[HSE06] TaHfLaSrO4N2 [P2_1, No. 4]: calculated smallest valence-to-conduction band separation at the same k-point = 3.51 eV, theoretical density = 8.38 g cm⁻³
[HSE06] RuAl2 [I4/mmm]: calculated smallest valence-to-conduction band separation at the same k-point = 1.18 eV
[r2SCAN+U] AlAu2FeO4 [C2/m, No. 12]: theoretical density = 9.51 g cm⁻³, ΔE vs. competing phases = 29 meV atom⁻¹
[r2SCAN] (11-3) ReTi2Zr6 surface [C2/m, No. 12]: surface formation energy = 1.84 J/m^2
[G0W0@r2SCAN (with r2SCAN's spin-orbit coupling added)] CdI2-type tin diselenide: smallest direct bandgap in single-shot GW (G₀W₀) with spin–orbit effects = 1.62 eV, calculated energy of the minimum direct gap above Eg in G₀W₀ with SO coupling = 0.55 eV
[HSE06, without spin-orbit coupling] ordered Sc0.5Al0.5N [Pmc2_1, No. 26]: calculated photodiode Eg = 4.23 eV
[r2SCAN] Ag2ZnSnS4 [I-42m], (001) surface: ionization energy = 5.29 eV
[r2SCAN+U] RhVO4 (rhodium vanadate) [Pc, No. 7], nonmagnetic calculation: theoretical density = 5.95 g cm⁻³